Crystal	Symmetry	Case	Theory	Calculated band gap [eV]	expt.
PdSi	P4/nmm	(110) surface, 9.6 Å film	DFT-PBE	0.00	bulk PdSi (B31, Pnma): band gap 0 eV (a metal, no gap)